Calculated properties

CuBi2KS4 in No. 36
functional: DFT-r2SCAN
energy offset between the first and second valence bands: 0.00 eV

Na4InSbO6 in C2
functional: DFT-r2SCAN
energy offset between the first and second valence bands: 0.00 eV

Ag2NaK3Sb2 in No. 6
functional: r2SCAN+rVV10
energy offset between the first and second valence bands: 0.22 eV

V5K3O14 in No. 157
functional: DFT-r2SCAN
energy offset between the first and second valence bands: 0.01 eV

TiBaO3 in No. 15
functional: DFT-r2SCAN
energy offset between the first and second valence bands: 0.01 eV

CsGa2P5O16 in Pc
functional: DFT-r2SCAN
energy offset between the first and second valence bands: 0.00 eV

AgGa5Te8 in P-42m
functional: r2SCAN+rVV10
energy offset between the first and second valence bands: 0.00 eV

LiCuI2 in I-42d
functional: r2SCAN+rVV10
energy offset between the first and second valence bands: 0.00 eV